- C12H16ZnN2S8 (space group C2/m): DFT (LDA) (remark: doubtful) mh* (harmonic average over directions) 2.076 m_e
- Al3 As2 Ga5 Sb6 (space group Cm): rSCAN calculated minimum direct band gap 0.843 eV
- Au3 Cu1 Ir4 Ni2 Pt6 (space group P1), at p = 3 GPa: CHGNet 0.3.0 (machine-learned potential) mean atomic volume 14.9 Å³/atom
- Cd1 Cs1 Mg3 P3 (space group Pmm2), fixed CsMg3CdAs3 cell: DFT-PBEsol bulk modulus 23 GPa
- GaAl3P2Sb2 (space group Cm), +1% biaxial strain in the (001) plane: PET-OMat-S (machine-learned potential) ΔE vs. the undeformed cell 1.737 meV/atom, mean in-plane normal stress in the tension-positive convention 1.071 GPa
- Mg2 S5 Zn3 (space group Imm2), ε = +1% along [010], all other strain components zero: DFT-PBEsol mh* (harmonic average over directions) 0.490 m_e, ΔE vs. the undeformed cell 0.607 meV/atom, axial stress under uniaxial loading (tensile positive) 1.114 GPa
- Fe1 O8 Si3 Tl1 (space group P-1): DFT-r2SCAN maximum spin magnetic moment on a single atom 4.090 Bohr magnetons
- C1 N3 Nb4 (space group Cmmm): DFT-HSE06 mean density of states in a window of roughly ±0.2 eV centred on EF 0.288 states/eV per atom